Within HSE06 hybrid DFT, a fluorine–germanium defect pair (F_i–Ge_Ga) in wurtzite GaN (P63mc, #186) (charge +1, spin 1/2, about C1 symmetry, nucleus: Ga with 4 N at 1.89 to 1.95 Å, 1.89 Å from the atom with the most spin) (remark: this charge is never the stable one; the isotropic part lacks core polarization) is found to have a principal value of A(⁶⁹Ga) closest to zero of -101 MHz, a gallium-69 hyperfine parameter along the principal axis of second-strongest coupling of -107 MHz and a ⁶⁹Ga principal hyperfine coupling constant (largest in magnitude) of -108 MHz.